DFT-r2SCAN predicts that Ni-doped Σ9 (221)[1-10] symmetric tilt grain boundary in bcc Mo (lowest-energy interstitial site, one solute atom per 0.89 nm²) (remark: this method missed its lab check) has a segregation energy from a substitutional site in bulk Mo (negative if bound) of -1.62 eV.

ωB97X-D3(BJ) predicts that gaseous MnEt(CO)5⁻ (doublet, anion of: pentacarbonyl(ethyl)manganese) has a Hirshfeld charge on the Mn atom of -0.09 e, a Hirshfeld charge on the ethyl ligand of -0.24 e, a least positive Hirshfeld charge on one carbonyl ligand of -0.20 e, a most positive Hirshfeld charge on one carbonyl ligand of -0.10 e, a Hirshfeld spin population on the Mn atom of 0.36 and a Hirshfeld spin population on the ethyl ligand of 0.02.